DFT results

With r2SCAN+rVV10, we obtain for one hafnium atom on an unsupported 1T-HfS2 monolayer with two sulfur vacancies, one on each side, at the closest possible distance (at the first-order saddle point of the penetration path) (remark: the spin state depends on the k-mesh) a Hirshfeld moment of Hf of 0.42 μB and a net spin moment of 0.0 μB.